Calculated properties

c-Si, S on a lattice site paired with Au on a lattice site, charge +1, spin 1, about C3v symmetry, nucleus: Si with 4 Si at 2.35 to 2.36 Å, 5.93 Å from the atom with the most spin, mean of 6 alike
functional: PBEsol on HSE06 geometries
remark: the ground state is unsure
atomic spin population (Voronoi partitioning): 0.035 electrons